DFT results

Crystal & Method & Reacting Ti-F bond length in reactant 1 [Å] & BO_Mayer(Ti–F) of the reacting bond in reactant 1 & Ti Hirshfeld charge (first reactant) [e] & Length of the hydrogen–silicon bond that reacts in the second reactant [Å] & Mayer bond order of the second reactant's reacting hydrogen–silicon bond \\
\hline
homogeneous gas-phase silylation step TiF4 + SiH2Cl2 → Ti(SiHCl2)F3 + HF & ωB97X-D3(BJ) & 1.74 & 0.98 & 0.84 & 1.47 & 0.94 \\